Calculated properties

Formula & Symmetry & Case & Functional & Remark & Result \\
\hline
monoclinic Pb7HgTi12O32 & No. 8 & - & HSE06+D3 & - & theoretical band gap with spin-orbit coupling 2.65 eV; density 6.64 g/cm³; energy above competing phases 45 meV/atom \\
triclinic In17Al6O33(BO3) & No. 1 & - & DFT-HSE06 & - & theoretical band gap with spin-orbit coupling 2.94 eV \\
trigonal Sr24Sb7(BO3)8As & No. 164 & - & r²SCANh & - & theoretical band gap with spin-orbit coupling 2.91 eV; density 4.35 g/cm³; energy above competing phases 1 meV/atom \\
Ag8Ga8TeSe7S8 & P1 & - & r²SCANh & - & theoretical band gap with spin-orbit coupling 1.76 eV; density 5.24 g/cm³; energy above competing phases 9 meV/atom \\
monoclinic NaBa16Cu15O24 & No. 8 & - & r²SCANh & - & theoretical band gap with spin-orbit coupling 3.03 eV; density 4.99 g/cm³; energy above competing phases 36 meV/atom \\
rhombohedral PbSc16Ge15O56 & No. 166 & - & DFT-HSE06 & - & theoretical band gap with spin-orbit coupling 4.75 eV \\
monoclinic Cs12Hg11SnSb12Se36 & No. 8 & - & HSEsol & - & theoretical band gap with spin-orbit coupling 1.36 eV; density 5.90 g/cm³; energy above competing phases 44 meV/atom \\
CdZn7(O2)8 & R-3 & - & r²SCANh & - & theoretical band gap with spin-orbit coupling 3.88 eV; density 5.78 g/cm³; energy above competing phases 232 meV/atom \\
monoclinic Cu24TaP7Se16S16 & No. 8 & - & r²SCANh & - & theoretical band gap with spin-orbit coupling 1.60 eV; density 5.07 g/cm³; energy above competing phases 37 meV/atom \\
trigonal Ba8Bi15PO48 & No. 149 & - & DFT-HSE06 & - & theoretical band gap with spin-orbit coupling 2.33 eV \\
rhombohedral Ca8In16O31S & No. 160 & - & r²SCANh & - & theoretical band gap with spin-orbit coupling 3.08 eV; density 5.56 g/cm³; energy above competing phases 29 meV/atom \\
trigonal Ba24CrTe15O72 & No. 156 & - & DFT-HSE06 & - & theoretical band gap with spin-orbit coupling 3.11 eV \\
monoclinic Sr11GeV24O72 & No. 6 & - & DFT-HSE06 & - & theoretical band gap with spin-orbit coupling 2.81 eV \\
tetragonal Sr16Rh8Ta7AsO48 & No. 87 & - & r²SCANh & - & theoretical band gap with spin-orbit coupling 1.89 eV; density 7.31 g/cm³; energy above competing phases 24 meV/atom \\
β-sodium gallate & - & temperature: 300, carriers: electrons, doping: 19 & r²SCAN's bands with HSE06's correction to the gap (with spin-orbit coupling) & - & theoretical band gap with spin-orbit coupling 4.65 eV \\
LuSb24As7S48 & Cm & - & DFT-HSE06 & - & theoretical band gap with spin-orbit coupling 1.82 eV \\
orthorhombic MgBe15Se8S8 & No. 42 & - & r²SCANh & - & theoretical band gap with spin-orbit coupling 3.42 eV; density 3.36 g/cm³; energy above competing phases 39 meV/atom \\
monoclinic Pr15ScI16O80 & No. 5 & - & DFT-HSE06 & 4f levels left out & theoretical band gap with spin-orbit coupling 3.14 eV \\
tetragonal TiCd8Sn4Ge3P16 & No. 82 & - & r²SCANh & - & theoretical band gap with spin-orbit coupling 1.70 eV; density 4.63 g/cm³; energy above competing phases 43 meV/atom \\
monoclinic Cd8Zn8Te12Se3S & No. 5 & - & HSEsol & - & theoretical band gap with spin-orbit coupling 1.46 eV; density 5.77 g/cm³; energy above competing phases 31 meV/atom \\
triclinic LuGa7Al8As8P8 & No. 1 & - & r²SCANh & - & theoretical band gap with spin-orbit coupling 2.20 eV; density 4.07 g/cm³; energy above competing phases 83 meV/atom \\
Ge8Se7S & P-1 & - & DFT-HSE06 & - & theoretical band gap with spin-orbit coupling 1.39 eV \\
tetragonal Rb8Na15AgSb8Se32 & No. 82 & - & HSEsol & - & theoretical band gap with spin-orbit coupling 2.20 eV; density 3.87 g/cm³; energy above competing phases 1 meV/atom \\
orthorhombic Hf8Sn7GeO32 & No. 69 & - & r²SCANh & - & theoretical band gap with spin-orbit coupling 3.90 eV; density 8.14 g/cm³; energy above competing phases 42 meV/atom \\
monoclinic Sn8O8(SO4)7(SeO4) & No. 5 & - & r²SCANh & - & theoretical band gap with spin-orbit coupling 4.56 eV; density 4.24 g/cm³; energy above competing phases 30 meV/atom \\
cubic CdZn26O27 & No. 216 & - & DFT-HSE06 & - & theoretical band gap with spin-orbit coupling 2.28 eV; density 5.72 g/cm³; energy above competing phases 17 meV/atom \\
HgSnB4C16N16 & P-3m1 & - & HSE06+D3 & - & theoretical band gap with spin-orbit coupling 4.67 eV; density 2.02 g/cm³; energy above competing phases 689 meV/atom \\
Sr16Sc31InO64 & Cm & - & DFT-HSE06 & - & theoretical band gap with spin-orbit coupling 4.51 eV \\
monoclinic Zn16GeSi15As16P16 & No. 5 & - & r²SCANh & - & theoretical band gap with spin-orbit coupling 1.84 eV; density 4.16 g/cm³; energy above competing phases 10 meV/atom \\
ScCd8Al7Sb8Te8 & P1 & - & HSEsol & - & theoretical band gap with spin-orbit coupling 1.76 eV; density 5.16 g/cm³; energy above competing phases 50 meV/atom \\
monoclinic Mg15HgSn16As16P16 & No. 5 & - & HSEsol & - & theoretical band gap with spin-orbit coupling 1.54 eV; density 4.20 g/cm³; energy above competing phases 13 meV/atom \\
tetragonal Bi7Al16AsSe32 & No. 79 & - & HSEsol & - & theoretical band gap with spin-orbit coupling 2.10 eV; density 5.04 g/cm³; energy above competing phases 7 meV/atom \\